GGA-PBE predicts that titanium orthosilicate (TiSiO₄) (P2, No. 3) has a length of lattice vector a of 5.925 Å, a b lattice parameter of 5.411 Å, a c-axis lattice parameter of 9.384 Å, a D_calc of 2.317 g/cc, an avg. NN distance rNN of 1.683 Å and a β angle of the conventional unit cell of 90.14 °.
PBE+D3(BJ) gives TaNbMo₂O₁₁ (R3m, No. 160) a length of lattice vector a of 5.663 Å, a c-axis lattice parameter of 25.23 Å, a D_calc of 4.562 g/cc and an avg. NN distance rNN of 1.804 Å.
PBE+D3(BJ) gives HfSSe (P3m1, No. 156) a length of lattice vector a of 3.660 Å, a c-axis lattice parameter of 5.912 Å, a D_calc of 7.009 g/cc, an avg. NN distance rNN of 2.583 Å, a minimum distance from Se to its nearest neighbors of 2.671 Å and a distance from selenium to the furthest atom in its first coordination sphere of 2.671 Å.
PBE+D3(BJ) gives Pt3TeSe5 (P3m1) (+4.5% biaxial strain in the (0001) plane) a length of lattice vector a of 3.995 Å, a c-axis lattice parameter of 13.70 Å, a D_calc of 9.715 g/cc, an avg. NN distance rNN of 2.596 Å, a minimum distance from Pt to its nearest neighbors of 2.581 Å and a distance from platinum to the furthest atom in its first coordination sphere of 2.658 Å.
r²SCAN predicts that Ni2In-type dicobalt germanide (at 4.5 gigapascals) has a length of lattice vector a of 3.934 Å, a c-axis lattice parameter of 4.905 Å, a D_calc of 9.622 g/cc, an avg. NN distance rNN of 2.332 Å and an average distance from the Co site to its first coordination shell of 2.524 Å. Experimentally, Co2Ge (NiAs type, P63/mmc) at ambient pressure has a = 3.93, c = 5 Å (composition may deviate from nominal). Experimentally, Co2Ge (hexagonal, P63/mmc) at ambient pressure has a density of 8.91 g/cm³ (theoretical).
GGA-PBEsol predicts that LiBiO3 (R-3c) has a length of lattice vector a of 5.395 Å, a c-axis lattice parameter of 14.22 Å, a D_calc of 7.335 g/cc and an avg. NN distance rNN of 1.949 Å.
GGA-PBEsol gives Li2AuP (P63/mmc) a length of lattice vector a of 4.232 Å, a c-axis lattice parameter of 7.727 Å, a D_calc of 6.702 g/cc, an avg. NN distance rNN of 2.500 Å, a minimum distance from Au to its nearest neighbors of 2.443 Å and a distance from gold to the furthest atom in its first coordination sphere of 2.443 Å.
GGA-PBEsol predicts that dipotassium sodium aluminum hexafluoride (K₂NaAlF₆) (Fm-3m, No. 225) has a length of lattice vector a of 8.121 Å, a D_calc of 3.003 g/cc, an avg. NN distance rNN of 2.073 Å, a minimum distance from F to its nearest neighbors of 1.819 Å and a distance from fluorine to the furthest atom in its first coordination sphere of 1.819 Å. When K2NaAlF6 (Fm-3m) is measured, a = 8.119 Å (cubic Fm3m elpasolite, X-ray diffraction) and the density is 2.99 g/cm³ (elpasolite, measured specific gravity).